First-principles data

formula	space group	system	functional	remark	ΔEf [eV]
Heusler LaCu2In	-	neutral antisite In on the La sublattice, 32-atom simulation cell, with respect to the elemental phases	PBE	doubtful: it includes the strain energy of another functional's geometry	1.51
Cs2NaAsO4	P21/m	neutral vacancy on the As sublattice, 32-atom simulation cell, with respect to the elemental phases	PBEsol	doubtful	11.96
Ge5Si	P63mc	neutral vacancy on the Ge sublattice (site 1 of 5), germanium-rich, 36 atoms/cell	r2SCAN	doubtful: it includes the strain energy of another functional's geometry	3.20
SnHf2SiO8	Imm2	neutral vacancy on the O sublattice (site 4 of 4), 24-atom simulation cell, with respect to the elemental phases	PBEsol	-	4.16
Pb3ZrTi2O9	P4mm	neutral vacancy on the O sublattice (site 1 of 6), 30-atom simulation cell, with respect to the elemental phases	LDA	doubtful: it includes the strain energy of another functional's geometry	5.62
In3Ga5As8	Amm2	neutral vacancy on the Ga sublattice (site 3 of 3), 32-atom simulation cell, with respect to the elemental phases	PET-OMAD-S (machine-learned potential)	-	3.02
MgCd2ZnS4	P3m1	neutral vacancy on the Mg sublattice, 32-atom simulation cell, with respect to the elemental phases	AM05	doubtful: it includes the strain energy of another functional's geometry	5.52
Sc2In2AlN5	C2/m	neutral vacancy on the In sublattice, 30-atom simulation cell, with respect to the elemental phases	PBEsol	doubtful	4.37
Cd3S2Se	P3m1	neutral vacancy on the S sublattice (site 1 of 4), 36-atom simulation cell, with respect to the elemental phases	PBEsol	-	2.73
Mg2Sn3O8	P63mc	neutral Mg vacancy (4-fold site), 26-atom cell, from the pure elements	PBE	-	8.33
RbAu4In6	P-6m2	neutral antisite Au on the In sublattice (11-fold site), 33-atom simulation cell, with respect to the elemental phases	PBEsol	-	0.34
ZrN	P63/mmc	neutral interstitial N, nitrogen-rich, 36 atoms/cell	PET-OMat-S (machine-learned potential)	-	2.88